Calculated properties

r2SCAN ΔSCF on r2SCAN+rVV10 geometries gives a Cl atom (bonded to In; one of 3 alike) of gaseous indium trichloride (InCl3) (isolated molecule) (remark: its lab check passed, but lacked some of these elements) a Cl 2p3/2 binding energy (referenced to the vacuum level, calibrated to one measured line) of 205.93 eV, a chemical shift ΔEb of the chlorine 2p3/2 binding energy relative to chlorine bonded to hydrogen in HCl vapour of -1.46 eV, an initial-state contribution to the chlorine 2p3/2 chemical shift from chlorine bonded to hydrogen in HCl vapour of 0.00 eV and a final-state component ΔE_final of the Cl 2p3/2 shift from Cl bonded to H in HCl gas of -1.46 eV.
r2SCAN ΔSCF on r2SCAN+rVV10 geometries predicts that a Cl atom (bonded to B, and to 2 Ru of the surface) of intact adsorbed BCl3 on Ru(0001), with a quarter layer of O in hcp hollows (2×2) (coverage 0.99 per nm²) (remark: its lab check passed, but had no case like this; at best metastable, as a reacted form is lower) has a Cl 2p3/2 binding energy (referenced to the Fermi level, calibrated to one measured line) of 199.04 eV.
HSE06 ΔSCF on r2SCAN+rVV10 geometries gives a Cl atom (in Cl3Hf; bonded to Hf) of the adsorbed product of the step O-H* + HfCl4 → O-HfCl3* + HCl on hydroxylated hexagonal La2O3(0001), with 10.0 OH per nm² (coverage 0.83 per nm²) (remark: its lab check passed, but had no case like this; one of several forms of this termination; the surface is metastable, as it has a lower form; the product may have lower forms; a little less sure, as it converged slowly) a Cl 2p3/2 core-electron binding energy (CEBE) from the adsorbate-free substrate's vacuum level on a scale anchored to one measured line of 201.99 eV.
r2SCAN ΔSCF on r2SCAN+rVV10 geometries predicts that a Cl atom (in BCl2; bonded to B, and to Al of the surface) of reacted BCl3 (split into BCl2 (on Al and N) and Cl (on Al)) on clean (101̄0) surface of AlN (coverage 1.08 per nm²) (remark: its lab check passed, but had no case like this; other products may be lower) has a Cl 2p3/2 core-electron binding energy (CEBE) from the adsorbate-free substrate's vacuum level on a scale anchored to one measured line of 206.26 eV.
r2SCAN ΔSCF on r2SCAN+rVV10 geometries predicts that a Cl atom (bonded to Ta; Cl-Ta 2.31 Å; one of 4 alike) of intact adsorbed TaCl5 on amorphous SiO2 with 4.1 Si-CH3 per nm² (coverage 0.69 per nm²) (remark: its lab check passed, but had no case like this; one small patch, and a learned potential made the glass) has a Cl 2p3/2 core-electron binding energy (CEBE) from the adsorbate-free substrate's vacuum level on a scale anchored to one measured line of 204.14 eV.
RPBE ΔSCF on r2SCAN+rVV10 geometries gives a Cl atom (bonded to Ni and 2 Al of the surface; one of 2 alike) of reacted Cl2 (split into 2 × Cl (on Al and Ni)) on clean (110) surface of NiAl (coverage 1.08 per nm²) (remark: its lab check passed, but had no case like this; other products may be lower) a Cl 2p3/2 binding energy (referenced to the Fermi level, calibrated to one measured line) of 198.78 eV.
r2SCAN ΔSCF on r2SCAN+rVV10 geometries predicts that a Cl atom (bonded to Si and Co of the surface) of reacted Si2Cl6 (split into Cl5Si2 (on Co) and Cl (on Co and Si)) on pristine CoSi₂(111) terminated by a complete Si–Co–Si triple layer (coverage 0.91 per nm²) (remark: its lab check passed, but had no case like this; other products may be lower) has a Cl 2p3/2 binding energy (referenced to the Fermi level, calibrated to one measured line) of 198.73 eV.
PBEsol ΔSCF on r2SCAN+rVV10 geometries predicts that a Cl atom (bonded to In; accepting an H bond from O; one of 3 alike) of intact adsorbed InCl3 on surface-hydroxylated (0001) α-Al₂O₃ (areal density of bridging OH = 15.3 nm⁻²) (coverage 0.73 per nm²) (remark: its lab check passed, but had no case like this) has a Cl 2p3/2 core-electron binding energy (CEBE) from the adsorbate-free substrate's vacuum level on a scale anchored to one measured line of 202.50 eV.
PBEsol ΔSCF on r2SCAN+rVV10 geometries gives a Cl atom (in Cl3Si; bonded to Si, and to Hf of the surface; one of 2 alike) of the adsorbed product of the step O-H* + SiCl4 → O-SiCl3* + HCl on hydroxylated monoclinic HfO₂(1̄11) surface (2.3 terminal OH/nm², 2.3 bridging OH/nm²) (coverage 0.76 per nm²) (remark: its lab check passed, but had no case like this; the product may have lower forms) a Cl 2p3/2 core-electron binding energy (CEBE) from the adsorbate-free substrate's vacuum level on a scale anchored to one measured line of 204.38 eV.
RPBE ΔSCF on r2SCAN+rVV10 geometries gives a Cl atom (in Cl2Si; bonded to Si) of reacted SiCl4 (split into Cl2Si (on Ru) and 2 × Cl (on Al and Ru)) on clean (110) surface of RuAl (coverage 1.00 per nm²) (remark: its lab check passed, but had no case like this; other products may be lower) a Cl 2p3/2 binding energy (referenced to the Fermi level, calibrated to one measured line) of 199.24 eV.
PBEsol ΔSCF on r2SCAN+rVV10 geometries predicts that a Cl atom (bonded to Al, and to Ir of the surface; one of 2 alike) of intact adsorbed AlCl3 on uncovered (111) face of iridium (coverage 0.98 per nm²) (remark: its lab check passed, but had no case like this) has a Cl 2p3/2 binding energy (referenced to the Fermi level, calibrated to one measured line) of 198.50 eV.
HSE06 ΔSCF on r2SCAN+rVV10 geometries predicts that a Cl atom (bonded to Si of the surface) of reacted MoO2Cl2 (split into ClMoO2 (on Ge and Si) and Cl (on Si)) on adsorbate-free (100) surface of Si₀.₅Ge₀.₅ with p(2×2)-ordered tilted dimers (coverage 0.82 per nm²) (remark: its lab check passed, but had no case like this; one random arrangement of the alloy; other products may be lower) has a Cl 2p3/2 core-electron binding energy (CEBE) from the adsorbate-free substrate's vacuum level on a scale anchored to one measured line of 203.50 eV.
RPBE ΔSCF on r2SCAN+rVV10 geometries gives a Cl atom (in Cl4Ta; bonded to Ta, and to Ti of the surface; Cl-Ta 2.53 Å, Cl-surface Ti 2.90 Å) of reacted TaCl5 (split into Cl4Ta (on Si and Ti) and Cl (on Ti)) on clean C54-TiSi₂(001) (coverage 0.64 per nm²) (remark: its lab check passed, but had no case like this; the thin slab distorts; the surface is metastable, as it has a lower form; other products may be lower) a Cl 2p3/2 binding energy (referenced to the Fermi level, calibrated to one measured line) of 198.83 eV.
PBEsol ΔSCF on r2SCAN+rVV10 geometries gives a Cl atom (in Cl4Mo; bonded to Mo, and to Co of the surface; one of 2 alike) of reacted MoCl5 (split into Cl4Mo (on Co) and Cl (on Co)) on bare Co(0001) (coverage 1.19 per nm²) (remark: its lab check passed, but had no case like this; other products may be lower) a Cl 2p3/2 binding energy (referenced to the Fermi level, calibrated to one measured line) of 198.44 eV.
r2SCAN ΔSCF on r2SCAN+rVV10 geometries predicts that a Cl atom (bonded to Ta of the surface; Cl-surface Ta 2.41 Å) of reacted Cl2 (split into 2 × Cl (on Ta)) on uncovered, distorted (100) face of TaN in its cubic phase (coverage 0.65 per nm²) (remark: its lab check passed, but had no case like this; the thin slab distorts; the surface is metastable, as it has a lower form; the slab is probably too thin, so it may be 0.4 eV off; other products may be lower) has a Cl 2p3/2 binding energy (referenced to the Fermi level, calibrated to one measured line) of 198.49 eV.
HSE06 ΔSCF on r2SCAN+rVV10 geometries predicts that a Cl atom (bonded to 3 F) of gaseous chlorine trifluoride (ClF3) (isolated molecule) has a Cl 2p3/2 binding energy (referenced to the vacuum level, calibrated to one measured line) of 213.12 eV and a chemical shift ΔEb of the chlorine 2p3/2 binding energy relative to chlorine bonded to hydrogen in HCl vapour of 5.73 eV.
PBEsol ΔSCF on r2SCAN+rVV10 geometries gives a Cl atom (bonded to Zr, and to In of the surface) of intact adsorbed ZrCl4 on bare a-InGaZnO₄ (coverage 0.86 per nm²) (remark: its lab check passed, but had no case like this; one small patch, and a learned potential made the glass) a Cl 2p3/2 core-electron binding energy (CEBE) from the adsorbate-free substrate's vacuum level on a scale anchored to one measured line of 204.68 eV.
r2SCAN ΔSCF on r2SCAN+rVV10 geometries predicts that a surface Cl atom (bonded to 4 Cu; level with the surface's top heavy atom; one of 8 alike) of Cu(100), with half a layer of Cl in fourfold hollows (c(2×2)) has a Cl 2p3/2 binding energy (referenced to the Fermi level, calibrated to one measured line) of 198.42 eV.
PBEsol ΔSCF on r2SCAN+rVV10 geometries predicts that a Cl atom (bonded to Ge of the surface) of reacted SiCl4 (split into Cl3Si (on Ge) and Cl (on Ge)) on clean Ge(100)-p(2×2) surface with asymmetric dimers (coverage 0.78 per nm²) (remark: its lab check passed, but had no case like this; other products may be lower) has a Cl 2p3/2 core-electron binding energy (CEBE) from the adsorbate-free substrate's vacuum level on a scale anchored to one measured line of 203.05 eV.
PBEsol ΔSCF on r2SCAN+rVV10 geometries gives a Cl atom (in Cl4Nb; bonded to Nb, and to Rh of the surface; one of 3 alike) of reacted NbCl5 (split into Cl4Nb (on Rh) and Cl (on Rh)) on bare Rh(111) (coverage 1.01 per nm²) (remark: its lab check passed, but had no case like this; other products may be lower) a Cl 2p3/2 binding energy (referenced to the Fermi level, calibrated to one measured line) of 198.52 eV.
HSE06 ΔSCF on r2SCAN+rVV10 geometries predicts that a Cl atom (in Cl4Si2; bonded to Si; Cl-Si 2.11 Å; one of 3 alike) of the adsorbed product of the step N-H* + N-Si(SiCl3)Cl2* → (N)2Si(SiCl3)Cl* + HCl (earlier: Si2Cl6 binds at N-H and loses Cl as HCl; SiCl3 = trichlorosilyl) on β-Si3N4(0001) with 6.0 NH2 and 6.0 NH per nm² (coverage 0.67 per nm²) (remark: its lab check passed, but had no case like this; the product may have lower forms) has a Cl 2p3/2 core-electron binding energy (CEBE) from the adsorbate-free substrate's vacuum level on a scale anchored to one measured line of 203.17 eV.
r2SCAN ΔSCF on r2SCAN+rVV10 geometries predicts that a Cl atom (in Cl2HOTi; bonded to Ti; one of 2 alike) of the adsorbed product of the step O-TiCl3* + H2O → O-TiCl2(OH)* + HCl (earlier: TiCl4 binds at O-H and loses Cl as HCl) on hydroxyl-covered anatase TiO₂(001) with a terminal OH density of 4.7 × 10¹⁴ cm⁻² (coverage 0.78 per nm²) (remark: its lab check passed, but had no case like this; the real surface's full reconstruction is left out; the product may have lower forms) has a Cl 2p3/2 core-electron binding energy (CEBE) from the adsorbate-free substrate's vacuum level on a scale anchored to one measured line of 204.12 eV.
r2SCAN ΔSCF on r2SCAN+rVV10 geometries predicts that a Cl atom (bonded to Al of the surface) of the adsorbed product of the step MoOCl4 → MoOCl3* + Cl* on bare Al(111) (coverage 0.91 per nm²) (remark: its lab check passed, but had no case like this; the product may have lower forms) has a Cl 2p3/2 binding energy (referenced to the Fermi level, calibrated to one measured line) of 197.93 eV.
PBEsol ΔSCF on r2SCAN+rVV10 geometries gives a Cl atom (bonded to Mo, and to Ti of the surface; Cl-Mo 2.37 Å, Cl-surface Ti 2.55 Å) of intact adsorbed MoOCl4 on TiN(111) slab capped by a complete O plane in place of the next N plane, with one O–H bond per three capping O atoms (coverage 1.08 per nm²) (remark: its lab check passed, but had no case like this; an idealized termination; a bond of the surface opens) a Cl 2p3/2 binding energy (referenced to the Fermi level, calibrated to one measured line) of 199.00 eV.